First-principles data

Q: What does r²SCAN+rVV10 give for the reaction Ga(CH3)3(g) → Ga(CH3)2* + CH3* (dissociative adsorption; Ga(CH3)2 goes to the P atom and CH3 to the In atom) at two bonded surface atoms (bare In and bare P) on clean (111)A surface of InP with 2×2 reconstruction (slab model with a 1.80 nm² lateral cell)?
A: The d(Ga–P) at the TS (bond formed) is 2.39 angstrom, the d(C–In) at the TS (bond formed) is 2.30 angstrom, the TS bond length of the Ga–C bond that is cleaved is 2.52 angstrom and the lower limit of the transition-state imaginary frequency is 71 1/cm.

Task: estimate the ωB97M-V//ωB97X-D3(BJ) result for the gas-phase dissociation Ga(NMe2)2⁺ → Ga(NMe2) + NMe2⁺ (rearranged) (remark: not checked against measurements).
Answer: dissociation energy (T = 0 K) 0.51 eV

Q: What does r²SCAN+rVV10 on r²SCAN geometries give for cleavage fracture on a (111) plane decorated with Al_Cu substitutional defects in Cu (space group Fm-3m) (18.09 Al atoms/nm² (1 per primitive in-plane cell), charge-neutral supercell, cleaved between atomic layers 2.06 Å apart) (remark: not checked against measurements)?
A: The change in unrelaxed cleavage energy per Al atom with respect to the pristine crystal is -0.25 eV, the σ_max of the rigid traction–separation curve (estimated at the r²SCAN peak position) is 22.0 GPa and the relative change in peak traction compared with the pure crystal, estimated at the r2SCAN peak opening is -8.5 %.

Q: What does r²SCAN with half a core hole give for an O atom (neighbours Ga at 1.86 Å (which has 4 O), In at 2.07 Å (6 O), In at 2.09 Å (6 O); 2.92 Å from the defect) at an O vacancy (charge +2; the missing O was bonded to 4 In; nearest metals In at 2.5 Å, In at 2.6 Å, In at 2.7 Å, In at 2.8 Å and Ga at 2.9 Å) in amorphous In-Ga mixed oxide with a molar In-to-Ga ratio of 3:1 (remark: such values missed their lab check; a learned potential made the glass)?
A: The oxygen K-edge absorption threshold shift ΔE relative to the same atom in the absence of the defect is -0.59 eV and the defect-induced shift of the same atom's O K-edge absorption centroid is 0.41 eV.

Task: estimate the TASK result for an O vacancy near the interface of Hf0.5Zr0.5O2/SiO2 on the (001) surface of Si (1.1 Å into the amorphous Hf0.5Zr0.5O2 from interface 2, the first interface of SiO2 with Hf0.5Zr0.5O2, at a site bonded to 1 Hf + 2 Zr) (remark: one site in one model; not converged with the cell's size; a lower structure may be missing; the same calculation in HSE06 missed its lab check).
Answer: Hubbard U of the defect level, U_eff, with q = +1 as the middle charge state -0.12 eV

Task: estimate the r²SCAN+rVV10 result for the band of the symmetric C-H stretch of CH2 bonded to C and Ir (mixed with the antisymmetric C-H stretch of CH3 bonded to C; one mode per cell) at the reacting site after the step ZnEt2 → ZnEt* + Et* on pristine Ir(111) slab (computational cell 1.0 nm² in area) (remark: not checked against measurements; noisy force constants; the product may have lower forms).
Answer: IR intensity per cell from the dynamic dipole normal to the surface 1.0 km/mol

Q: What does r²SCAN+rVV10 on rev-vdW-DF2 geometries give for an ordered monolayer of the carboxylic acid C11H5F17O2 (R-COOH → RCOO* + ½ H2, R = 1H,1H,2H,2H-perfluorodecyl) on bare θ-TaN(0001), Ta termination (1-molecule cell, 3.36 molecules/nm²) (remark: not checked against measurements)?
A: The Φ_bare is 5.24 eV.

Task: estimate the RPBE ΔSCF on r²SCAN+rVV10 geometries result for a surface Co atom (bonded to 7 Si, and to I of the adsorbate; 0.5 Å below the adsorbate-free surface's top heavy atom; one of 3 alike) beside intact adsorbed SiI4 on CoSi2(111) (bare, Si-Co-Si termination) (areal coverage of 0.91 per square nanometer) (remark: its lab check passed, but had no case like this; its calibration, in a metal, may not carry over; at best metastable, as a reacted form is lower).
Answer: Co 2p3/2 BE (vs. EF, one-point calibration to experiment) 778.34 eV

Task: estimate the BEEF-vdW on rescaled rev-vdW-DF2 geometries result for atomic C on the TiN(100) surface (carbon in the energetically favored site, area density 1.4 nm⁻²) (remark: the same calculation in rev-vdW-DF2 missed its lab check on pure metals; run without spin, though it may be magnetic).
Answer: C adatom binding energy (gas reference: CH4 − 2 H2, exothermic negative) 3.42 eV

Task: estimate the HISS result for the O_i–Si_C center in 4H-SiC (space group P63mc) (at the k site of the C sublattice, magnetization 0 μB (charge state +2) and 1 μB (charge state +1), metastable geometry in charge state +2) (remark: one charge is never the lowest (negative U); other motions may carry the capture; the carrier moves to other atoms on the way, and a lower barrier may exist; such barriers missed their lab check, and real ones can be far lower).
Answer: Marcus barrier height for electron trapping at the defect with charge +2 0.06 eV

Q: What does DD-PBE0 give for amorphous indium magnesium oxide (In:Mg = 5:1 in atomic ratio) with interstitial hydrogen (S3 (145-atom structural model)) (remark: a learned potential made the glass; not checked against measurements)?
A: The level depth EC − ε(+1/-1) with each charge at its own most stable site (charge -1 limited to the hydride form) is -1.04 eV and the energy separation EC − ET for the +1/-1 transition between the lowest-energy sites of the two charge states is -0.75 eV.

Task: estimate the r2SCAN result for Na on Si's site in Ni3Si (space group Pm-3m) (rich limits set by the pure elements or spontaneous vacancies, ignoring other compounds) (remark: not checked against measurements).
Answer: heat of solution of bulk sodium at the Ni-rich limit 2.28 eV and heat of solution of bulk sodium at the Si-rich limit 4.02 eV

Q: What does PW6B95-D3(BJ)//ωB97X-D3(BJ) give for the gas-phase ligand exchange Ir(Me-amd)(CO)2 + Al(CH3)3 → Ir(CH3)(CO)2 + Al(Me-amd)(CH3)2 (Me-amd: N,N'-dimethylacetamidinate) (remark: not checked against measurements; one step's saddle wasn't found in DFT)?
A: The TS enthalpy at 298 K relative to separated reactants (singlet pathway, step 1 of 2) is -31.8 kJ/mol.

Task: estimate the r2SCAN result for B interstitial in a-W39Si23N38 (atom relaxed after insertion at the largest voids, unweighted mean over sites) (remark: a learned potential made the glass).
Answer: electrons lost by B at its resting site (Bader analysis) 0.52 e, atoms-in-molecules (AIM) volume of B at its stable site 7.5 Å3, magnetic moment on B at its relaxed site 0 Bohr magnetons and shortest B–X distance (X = any atom), relaxed geometry 1.44 angstrom

Q: What does r²SCAN with semicore states give for an O atom (bonded to 1 In and 3 Ga at 1.97 to 2.16 Å) in amorphous In-Ga oxide (In:Ga = 1:1) (defect-free, quenched sample 5) (remark: such values missed their lab check; a learned potential made the glass)?
A: The ¹⁷O quadrupole coupling constant (C_Q) is 1.72 MHz.

Q: What does r²SCAN on r²SCAN+rVV10 geometries give for an F atom (no bond to the surface; accepting 3 H bonds from O) of reacted HF (split into F (with no bond to the surface) and H (on O)) on (0001) face of AlN with three quarters of its outermost aluminum atoms bound to OH and the remainder to H2O (areal coverage of 1.00 per square nanometer) (remark: the slab has an unscreened polarization field; the surface is metastable, as it has a lower form; other products may be lower)?
A: The F Bader charge (ground state) is -0.78 e, the final-state Bader charge of F, including the core-hole charge is 0.01 e and the change in adsorbate Bader electron population from the ground state to the core-hole state (overestimates electron transfer) is 0.21.